compound, system, method, remark, result
F-covered Nb(110) (7.3 F atoms per nm² on the terrace), "etch step *NbOF + *F → NbOF2(g) (the Nb is an adatom, and takes F from the terrace), 1.23 nm² surface cell", rev-vdW-DF2//r2SCAN+rVV10, not checked against measurements; the open-shell product is less sure, "effective activation energy Ea,eff (largest uphill climb from any state to a later one, desorption included) 4.07 eV"
outward diffusion of N at the Si-terminated NiSi2(111) surface, "2.0 N atoms/nm², from its most stable site up to 2.58 Å deep to that on the surface", BEEF-vdW on rescaled rev-vdW-DF2 geometries, "not checked against measurements; a whole plane shifted sideways, so it may depend on the slab's size", overall electronic energy barrier (w/o ZPVE) 0.75 eV
outward hopping of O at the Si termination of IrSi(011), "axes b < a < c, 1.3 O atoms/nm², from its most stable site 2.15 to 4.3 Å deep to that up to 2.15 Å deep", RPBE on rescaled rev-vdW-DF2 geometries, "not checked against measurements; a whole plane shifted sideways, so it may depend on the slab's size", overall electronic energy barrier (w/o ZPVE) 0.50 eV
O-covered Ru(0001) (1.0 O atoms per nm² on the terrace), "etch step *RuO + *O → RuO2(g) (the Ru is an adatom, and takes O from the terrace), 1.01 nm² surface cell", r2SCAN+rVV10, not checked against measurements; a higher saddle may lie on the way; a structure isn't fully relaxed; its electronic state is in doubt; the open-shell product is less sure; the saddle may be that of another motion, "effective activation energy Ea,eff (largest uphill climb from any state to a later one, desorption included) 5.73 eV"